We ran DFT-r2SCAN on CoRhAs (210) [No. 62] and found that its E_ad of O using r²SCAN is 0.36 eV, its OH adsorption energy (r2SCAN) is -0.24 eV and its E_ads(O) − E_ads(OH) (r²SCAN) is 0.59 eV.
When MnMo17S36 [No. 38] is calculated with HSE06+D3, the crystal density is 5.26 g/cm³ and the decomposition energy ΔE_d (compound minus competing phases) is 54 meV/atom.